1. HfZrO4 [P-4m2], +1.6% uniaxial strain along [110], other dimensions held: GGA-PBE mean electronic relative permittivity 5.264, long-wavelength refractive index (mean over directions) 2.294
2. 3C-silicon carbide, under biaxial strain of +1% in the (001) plane, other dimensions fixed: PBE+D3(BJ) mean electronic relative permittivity 7.001, long-wavelength refractive index (mean over directions) 2.646, birefringence (extraordinary less ordinary index) -0.009; vs measured: unstrained SiC (cubic, F-43m): refractive index = 2.65 (at 589 nm); unstrained SiC (phase not stated): size of the birefringence = 0.043 (visible); unstrained SiC (zincblende, F-43m): electronic permittivity = 6.48
3. InGaAl2N4 [P3m1, trigonal]: GGA-PBE (remark: doubtful) mean electronic relative permittivity 5.793, long-wavelength refractive index (mean over directions) 2.407
4. cubic strontium titanate, (001) biaxial strain, ε = +3%: GGA-PBE mean electronic relative permittivity 6.298; vs measured: unstrained SrTiO3 (perovskite, Pm-3m): electronic permittivity = 5.2
5. NaNbSe3 [R3c]: GGA-PBEsol (remark: doubtful) mean electronic relative permittivity 20.82, long-wavelength refractive index (mean over directions) 4.563
6. zinc-blende gallium nitride, -1.5% uniaxial deformation along [111]: LDA mean electronic relative permittivity 6.090; vs measured: unstrained GaN (zinc blende, F-43m): electronic permittivity = 5.35 (single crystal, 300 K)
7. cadmium telluride, -0.5% uniaxial deformation along [111]: GGA-PBEsol (remark: doubtful) mean electronic relative permittivity 9.499, long-wavelength refractive index (mean over directions) 3.082; vs measured: unstrained CdTe (zincblende, F-43m): electronic permittivity = 7.2 (300 K), refractive index = 2.75 (at 1400 nm, 300 K)
8. zinc selenide, (001) biaxial strain, ε = -0.5%: GGA-PBE (remark: doubtful) mean electronic relative permittivity 7.466, long-wavelength refractive index (mean over directions) 2.732; vs measured: unstrained ZnSe (F-43m): refractive index = 2.4 (mean value); unstrained ZnSe (zincblende, F-43m): electronic permittivity = 6.1
9. marcasite-type osmium diphosphide, +1.6% uniaxial deformation along [010]: GGA-PBEsol (remark: doubtful) mean electronic relative permittivity 18.00, long-wavelength refractive index (mean over directions) 4.243
10. γ-copper(I) chloride: GGA-PBEsol (remark: doubtful) mean electronic relative permittivity 5.702, long-wavelength refractive index (mean over directions) 2.388; vs measured: electronic permittivity = 3.7, refractive index = 1.93 (at 589 nm, 298 K)
11. TiSiC2 [P3m1]: LDA mean electronic relative permittivity 12.94, long-wavelength refractive index (mean over directions) 3.597
12. GaAlSb2 [P-4m2]: RPBE (remark: doubtful) mean electronic relative permittivity 13.71
13. In3Br2I [P-6m2]: GGA-PBEsol (remark: doubtful) mean electronic relative permittivity 7.177, long-wavelength refractive index (mean over directions) 2.679
14. CuAlTi2O6 [R3, rhombohedral], (0001) biaxial strain, ε = -2.25%: GGA-PBEsol (remark: doubtful) mean electronic relative permittivity 9.912, long-wavelength refractive index (mean over directions) 3.148
15. InAlN2 [P3m1]: PBE+D2 (remark: doubtful) mean electronic relative permittivity 6.181, long-wavelength refractive index (mean over directions) 2.486
16. Tl3Br2I [P-6m2, hexagonal], +0.5% uniaxial deformation along [0001]: AM05 mean electronic relative permittivity 5.471, long-wavelength refractive index (mean over directions) 2.339
17. antimony selenide [Pnma, orthorhombic]: PBE+D3(BJ) (remark: doubtful) mean electronic relative permittivity 22.33, long-wavelength refractive index (mean over directions) 4.726; vs measured: electronic permittivity = 15.1 (Sb2S3 type, single crystal, along c, 90 K, infrared reflectivity), refractive index = 4.939 (at 800 nm, crystalline state, ellipsometry)
18. marcasite iron disulfide, under biaxial strain of +2% in the (001) plane, other dimensions fixed: LDA (remark: doubtful) mean electronic relative permittivity 21.84, long-wavelength refractive index (mean over directions) 4.674; vs measured: unstrained FeS2 (Pa-3): electronic permittivity = 21.32 (infrared reflectivity oscillator fit); unstrained FeS2 (pyrite type, Pa-3): refractive index = 2.5 (at 496 nm)
19. InBN2 [P3m1]: LDA (remark: doubtful) mean electronic relative permittivity 7.676, long-wavelength refractive index (mean over directions) 2.771
20. AgBr [F-43m]: GGA-PBE (remark: doubtful) mean electronic relative permittivity 4.415; vs measured: AgBr (Fm-3m): electronic permittivity = 4.6
21. cubic calcium fluoride, under biaxial strain of +2% in the (001) plane, other dimensions fixed: GGA-PBEsol mean electronic relative permittivity 2.258, long-wavelength refractive index (mean over directions) 1.502, birefringence (extraordinary less ordinary index) -0.007; vs measured: CaF2 (Fm-3m): size of the birefringence = 0.0025 (evaporated film, from columnar microstructure, optic axis normal to film); unstrained CaF2 (Fm-3m): electronic permittivity = 2.05; unstrained CaF2 (fluorite, Fm-3m): refractive index = 1.434 (visible light)
22. AlSb [F-43m]: GGA-PBE (remark: doubtful) mean electronic relative permittivity 12.08, long-wavelength refractive index (mean over directions) 3.475; vs measured: electronic permittivity = 10.24 (cubic), refractive index = 3.5 (at the band gap energy)
23. rock-salt strontium telluride [Fm-3m, cubic], (111) biaxial strain, ε = -3.6%: PBE+D3 mean electronic relative permittivity 6.344, long-wavelength refractive index (mean over directions) 2.519, birefringence (extraordinary less ordinary index) 0.021; vs measured: unstrained SrTe (Fm-3m): refractive index = 2.41 (at 589 nm)
24. InAl3Sb4 [Pmm2, orthorhombic], (100) biaxial strain, ε = -2.25%: GGA-PBE (remark: doubtful) mean electronic relative permittivity 13.75, long-wavelength refractive index (mean over directions) 3.708
25. rock-salt BaS [Fm-3m]: GGA-PBEsol mean electronic relative permittivity 5.064, long-wavelength refractive index (mean over directions) 2.250, birefringence (extraordinary less ordinary index) 0.000; vs measured: electronic permittivity = 4.64 (rock-salt), refractive index = 2.155 (B1, rock salt, at 589 nm)
26. rock-salt MgS [Fm-3m], at 10 GPa: r2SCAN+D3(BJ)-ATM mean electronic relative permittivity 4.978, long-wavelength refractive index (mean over directions) 2.231, birefringence (extraordinary less ordinary index) 0.000; vs measured: MgS (Fm-3m) at ambient pressure: refractive index = 2.271 (at 589 nm, 298 K); MgS (rock-salt, Fm-3m) at ambient pressure: electronic permittivity = 5.11
27. CaTiO2Se [P4/mmm]: GGA-PBE (remark: doubtful) mean electronic relative permittivity 9.322, long-wavelength refractive index (mean over directions) 3.053
28. w-boron nitride [P63mc, hexagonal], under biaxial strain of +1.5% in the (10-10) plane, other dimensions fixed: PW91 mean electronic relative permittivity 4.624, long-wavelength refractive index (mean over directions) 2.150; vs measured: unstrained BN (cubic, F-43m): refractive index = 2.12; unstrained BN (zincblende, F-43m): electronic permittivity = 4.5
29. lead metasilicate [Pm-3m, cubic]: PBE+D3(BJ) mean electronic relative permittivity 5.864, long-wavelength refractive index (mean over directions) 2.422, birefringence (extraordinary less ordinary index) 0.000; vs measured: PbSiO3 (alamosite, P2/c): size of the birefringence = 0.021 (single crystal, at 589 nm); PbSiO3 (monoclinic): refractive index = 1.961 (at 589 nm, anisotropic crystal)
30. ScInN2 [P-3m1, trigonal], under uniaxial strain of +2.4% in the [0001] direction, other dimensions fixed: GGA-PBE (remark: doubtful) mean electronic relative permittivity 10.63, long-wavelength refractive index (mean over directions) 3.260
31. YScInN3 [P3m1], +1.5% biaxial strain in the (0001) plane: r²SCAN mean electronic relative permittivity 8.380
32. Au2WS4 [P-42m]: PBE+D3(BJ) (remark: doubtful) mean electronic relative permittivity 7.226, long-wavelength refractive index (mean over directions) 2.688